Simulation summary

Crystal; Symmetry; Case; Theory; Remark; Result
CoGa2Se4; I-4; -; r²SCAN and PBEsol+U; signs depend on the cell's orientation; "piezoelectric stress coefficient e14 0.06 C/m2; piezoelectric stress coefficient e15 0.08 C/m2; piezoelectric stress coefficient e31 0.04 C/m2; piezoelectric stress coefficient e36 0.02 C/m2"
TiRuRhGa; F-43m; electrons as charge carriers; r²SCAN + SOC; The undoped crystal's own electrons and holes change the coefficient by 10 μV/K or more up to 10²¹ per cm³ at 300 K, up to 10²¹ at 600 K and up to 10²¹ at 900 K, and the second set's often at heavier doping and lower temperature too. Those values hang on the overlap, and on giving electrons and holes the same relaxation time. HSE06 gives these bands a gap of 0.09 eV; "300 K Seebeck coefficient when doped to 1e+18 carriers per cubic centimeter -39 μV K⁻¹; 300 K Seebeck coefficient when doped to 1e+19 carriers per cubic centimeter -41 μV K⁻¹; 300 K Seebeck coefficient when doped to 1e+20 carriers per cubic centimeter -57 μV K⁻¹; 300 K Seebeck coefficient when doped to 1e+21 carriers per cubic centimeter -47 μV K⁻¹"